Calculated properties

We ran r2SCAN meta-GGA on v$_{O}$[0] in zircon-type scandium arsenate and found that its change of the net moment by a vacancy is 0.00 μB.
When Ac2CdAs2P2 (P21) is calculated with r2SCAN meta-GGA, the net magnetic moment is 0.0 μB per atom.
We ran r2SCAN meta-GGA on ScMg$_{2}$ (P$\bar{3}$m1) and found that its volume is 24 Å³ per atom.
When O vacancy in MgSc2O4 (Fd-3m) is calculated with r2SCAN, against HSE06's band edges, the O vacancy's donor level below the conduction-band bottom is 1.64 eV and the defect's deepest level, from the nearer band edge is 2.47 eV.
We ran r2SCAN meta-GGA on LiMgZn$_{2}$GaO$_{5}$ (C2) and found that its net magnetic moment is 0.0 μB per atom.
We ran r2SCAN+U on Na$_{2}$NiO$_{3}$ (Fddd) (element: O) and found that its energy of a vacancy of O in a face is 0.92 eV.
When CoZn$_{3}$Ga (R$\bar{3}$m) is calculated with r2SCAN meta-GGA, the density is 6.64 g/cm³, the energy above competing phases is 57 meV/atom and the cohesive energy is 2.45 eV/atom.
We ran r2SCAN meta-GGA on V$_{2}$Pt (Cmcm) and found that its net magnetic moment is 0.0 μB per atom.
We ran r2SCAN+rVV10 on the (210) cubic perovskite cesium magnesium fluoride surface and found that its surface energy is 0.6 J/m².
When the (4$\bar{3}$$\bar{1}$1) La$_{6}$Cu$_{7}$Sb$_{8}$ surface (R3) is calculated with r2SCAN meta-GGA, the surface energy is 0.9 J/m².
When GaRhTeO6 (P42nm) is calculated with r2SCAN meta-GGA, the net magnetic moment is 0.0 μB per atom.
When LaZn$_{3}$As$_{3}$ (P$\bar{3}$m1) is calculated with r2SCAN meta-GGA, the density is 5.90 g/cm³, the energy above competing phases is 52 meV/atom, the cohesive energy is 3.09 eV/atom and the states at Fermi level is 0.18 per eV per atom.
We ran r2SCAN meta-GGA on beta-MnS (F-43m) and found that its largest atomic moment is 4.12 μB, its magnetisation is 0.00 T and its lead of parallel spins over the best other order is -195 meV per magnetic atom. Measurements on it find an ordered moment of 5 μB (β, zinc blende, for Mn).
When HfTiCN (R$\bar{3}$m) is calculated with GGA-PBEsol, the bulk modulus is 266 GPa.
When Y$_{20}$Hf$_{9}$N$_{32}$ (R32) is calculated with HSE06 hybrid DFT, the net magnetic moment is 0.0 μB per atom.
When the (001) surface of Cu3AuO4 (P2/m) is calculated with r2SCAN meta-GGA, the surface energy is 0.3 J/m².
When VMn2Au (P4/mmm) is calculated with r2SCAN meta-GGA, the largest atomic moment is 3.76 μB, the magnetisation is 0.00 T and the size of the spin polarisation at Fermi level is 0.00 %.
We ran r2SCAN+rVV10 on CsIn2Te4 (C2/m) and found that its shear modulus is 8 GPa and its Young's modulus is 20 GPa.
We ran r2SCAN meta-GGA on Pd$_{4}$V$_{3}$Mo$_{4}$N$_{5}$ (P$\bar{6}$m2) and found that its density is 9.42 g/cm³, its energy above competing phases is 15 meV/atom, its cohesive energy is 5.46 eV/atom and its states at Fermi level is 0.46 per eV per atom.
We ran r2SCAN meta-GGA on Ti$_{3}$Sn$_{2}$O$_{8}$ (Pbam) and found that its formation energy is -2.7 eV per atom.
When the (010) CsPt$_{2}$Ge$_{2}$ surface (Fmmm) is calculated with r2SCAN meta-GGA, the work function is 0.9 eV.
We ran r2SCAN meta-GGA on a (11$\bar{2}$0) slab of Ga$_{2}$O$_{3}$ (gallium oxide) (P6$_{1}$) and found that its surface energy is 1.1 J/m².
When GaTi4Se8I (R3m) is calculated with r2SCAN+rVV10, the bulk modulus is 19 GPa.
When SrHg$_{4}$TeS$_{4}$ (C2) is calculated with HSE06 hybrid DFT, the computed band gap is 1.4 eV.
When LiRhSi2O6 (C2/c) is calculated with r2SCAN meta-GGA, the shear modulus is 75 GPa and the Young's modulus is 190 GPa.
We ran r2SCAN meta-GGA on Ac2PoO2 (I4/mmm) and found that its volume is 26 Å³ per atom.
We ran HSEsol on TlMg3Zn8Te12 (P1) and found that its formation energy is -0.6 eV per atom.
We ran GGA-PBEsol on Sr$_{29}$Pb$_{2}$La$_{2}$Cr$_{31}$O$_{128}$ (I$\bar{4}$) and found that its net magnetic moment is 0.0 μB per atom.
We ran HSE06 hybrid DFT on PdHfF$_{8}$ (C2/m) and found that its computed band gap is 2.8 eV.
We ran r2SCAN meta-GGA on Na2IrO3 (C2/m) and found that its shear modulus is 54 GPa and its Young's modulus is 139 GPa.
We ran HSE06 hybrid DFT on kesterite-type copper zinc silicon sulfide and found that its computed band gap is 3.0 eV. As measured, Cu2ZnSiS4 (orthorhombic, wurtzite-derived, Pmn21) has a band gap of 2.94 eV.
When La (lanthanum) (P4/mmm) is calculated with a learned potential, on slabs that it relaxed and DFT didn't, the mean surface energy of the equilibrium shape, from slabs that a learned potential relaxed and DFT didn't is 0.88 J/m², the share of the equilibrium shape on its main form of face, from slabs that a learned potential relaxed and DFT didn't is 31 %, the flatness of the equilibrium shape, from slabs that a learned potential relaxed and DFT didn't is 1.01, the elongation of the equilibrium shape, from slabs that a learned potential relaxed and DFT didn't is 1 and the sphericity of the equilibrium shape, from slabs that a learned potential relaxed and DFT didn't is 0.95.